Computed values

KN2O2SF5 (P21/m) by r2SCAN+D3(BJ) (remark: doubtful) -> c lattice constant 10.57 angstrom
CdI2-type SiS2, Ir on the Si site (Ir_Si), 1 in 9 by r2SCAN+D3(BJ) (remark: doubtful) -> c lattice constant 5.732 angstrom, change in average atomic volume -0.059 %
SrMnNiAs2 (#119), Co on the Mn site (Co_Mn), 1 in 5 by r2SCAN (remark: doubtful: two programs disagree under PBEsol) -> c lattice constant 12.04 angstrom
shcherbinaite (V2O5), As on the vanadium site (As_V), 1 in 8 by r2SCAN (remark: doubtful) -> c lattice constant 4.343 angstrom, change in average atomic volume -1.285 %
BaAu2O2 (#70), Sr on the Ba site (Sr_Ba), 1 in 6 by r2SCAN (remark: doubtful) -> c lattice constant 10.55 angstrom
La6NbO12 (#148), Se on the O site (Se_O) (next to 4 La), 8.33% Se by r2SCAN -> c lattice constant 9.968 angstrom, change in average atomic volume 8.429 %
TiMnGaC (P-6m2), Si substituting for C, 1 in 8 by r2SCAN (remark: doubtful) -> c lattice constant 12.61 angstrom, change in average atomic volume 4.703 %
scheelite-type BaWO4 (I41/a), Hf substituting for W, 1 in 4 by r2SCAN -> c lattice constant 12.59 angstrom, average distance from the impurity site to the 4 nearest atoms 1.968 angstrom, change in average atomic volume 1.486 %
Al2B6N5P3 (P3m1), S substituting for P (site 1 of 3), 16.7% S by r2SCAN (remark: doubtful) -> c lattice constant 19.68 angstrom
BaCu2GeSe4 (#152), Pb on the Cu site (Pb_Cu), 1 in 6 by r2SCAN -> c lattice constant 16.61 angstrom, average distance from the impurity site to the 4 nearest atoms 2.968 angstrom, change in average atomic volume 4.771 %
Nb5Te4 (I4/m), Y substituting for Nb (7-fold site), 1 in 15 by r2SCAN (remark: doubtful: the cells may differ in a second way, such as a distortion that only some of them made, so their differences needn't come from the stated change) -> c lattice constant 4.116 angstrom, average distance from the impurity site to the 7 nearest atoms 3.062 angstrom, change in average atomic volume 10.47 %
La5Rh2Bi (#69), Sb on the Bi site (Sb_Bi), 1 in 4 by r2SCAN -> c lattice constant 14.02 angstrom, average distance from the impurity site to the 10 nearest atoms 3.470 angstrom, change in average atomic volume -0.549 %
hexagonal GaTe (#194), Pb on the Te site (Pb_Te), 1 in 16 by r2SCAN+D3(BJ) (remark: doubtful) -> c lattice constant 16.98 angstrom
scheelite-type LuVO4, Ir on the vanadium site (Ir_V), 1 in 4 by r2SCAN -> c lattice constant 10.86 angstrom, average distance from the impurity site to the 4 nearest atoms 1.901 angstrom, change in average atomic volume 0.572 %
Mg4Ag5Bi (#123) by r2SCAN (remark: doubtful: the k-mesh, or the interpolation on it, may be too coarse) -> c lattice constant 17.03 angstrom
hexagonal GeO2, Cd on the Ge site (Cd_Ge), 1 in 9 by r2SCAN -> c lattice constant 5.634 angstrom, average distance from the impurity site to the 4 nearest atoms 2.123 angstrom, change in average atomic volume 3.920 %